{"compound": "tetragonal GdMnRuGe2", "space_group": "I-4m2", "system": "+3% biaxial strain parallel to (001)", "method": "PBEsol", "εzz (z normal to the (001) plane) [%]": -2.715}
{"compound": "tetragonal Ca3W2N6", "space_group": "I4/mmm", "system": "+2% biaxial strain parallel to (001)", "method": "r2SCAN", "εzz (z normal to the (001) plane) [%]": -1.342}
{"compound": "tetragonal Ta4Rh", "space_group": "I4/m", "system": "-1.5% biaxial strain parallel to (001)", "method": "r2SCAN", "εzz (z normal to the (001) plane) [%]": 1.707}
{"compound": "tetragonal Pt4Ni5", "space_group": "I4/mmm", "system": "+1.6% biaxial strain parallel to (001)", "method": "PBEsol", "εzz (z normal to the (001) plane) [%]": -1.937}